{"compound": "bare (111)-oriented rhodium surface", "system": "surface Rh atom (bonded to 9 Rh, and to C of the adsorbate; level with the adsorbate-free surface's top heavy atom; one of 3 alike) beside the adsorbed product of the step InMe3 → InMe2* + Me*, coverage 1.01 per nm²", "method": "PBEsol ΔSCF on r²SCAN+rVV10 geometries", "remark": "its lab check passed, but had no case like this; the product may have lower forms", "Rh 3d5/2 XPS peak position on a Fermi-referenced binding-energy scale calibrated with one measured line [eV]": 306.93, "E_B(Rh 3d5/2) − E_B(substrate Rh 3d5/2) [eV]": -0.28}